Calculated properties

Crystal & Space group & System & Theory & Result & measured \\
\hline
ordered YSe$_{0.5}$S$_{0.5}$ & R3m & - & DFT-r2SCAN & energy of formation -2.15 eV per atom & - \\
B1 zirconium carbide & - & (100) slab & DFT-r2SCAN & surface energy 1.71 J/m² & ZrC (Fm-3m): mean surface energy = 0.9 J/m² \\
Pd$_{7}$Mn$_{3}$ & C2/m & - & DFT-r2SCAN & largest atomic moment 4.20 μB; magnetisation 0.00 T; size of the spin polarisation at Fermi level 0.00 %; lead of parallel spins over the best other order -46 meV per magnetic atom & - \\
RhScTe & F-43m & - & r2SCAN+rVV10 & energy of formation -1.19 eV per atom & - \\
Pd$_{2}$SeI$_{2}$ & I4$_{1}$/amd & - & DD-r2SCANH with spin-orbit coupling & theoretical band gap 1.53 eV & - \\
Zn$_{2}$Si$_{2}$AsP$_{3}$ & C2 & - & G0W0@HSE06 & least direct gap by G0W0 from HSE06 2.19 eV; excess of the least direct gap over the band gap by G0W0 from HSE06 0.00 eV & - \\
Fe$_{6}$Ge$_{2}$Si & P-62m & - & PBEsol+DMFT at 600 K with a fixed double counting, paramagnetic & paramagnet's gap by DMFT 0.0 eV; mass enhancement by DMFT 3.81; electronic heat capacity coefficient γ by DMFT, per formula unit 299.0 mJ/(mol K²); largest instantaneous local moment along one axis by DMFT 2.33 μB; paramagnet's largest lasting local moment along one axis by DMFT 1.86 μB & - \\
Sr$_{2}$BN$_{2}$F & Pnma & - & DFT-HSE06 & theoretical least direct gap 3.74 eV & - \\
CuYI & P-3m1 & - & DFT-HSE06 & theoretical band gap 0.00 eV & - \\
Na2Te4O9 & P-1 & - & DFT-r2SCAN & energy of formation -1.30 eV per atom & - \\
Ga$_{2}$Ni$_{6}$Gd$_{3}$ & Im-3m & (310) slab & DFT-r2SCAN & surface energy 1.56 J/m² & - \\
Al$_{3}$YN$_{4}$ & Cm & (10-1) slab & DFT-r2SCAN & surface energy 1.43 J/m² & - \\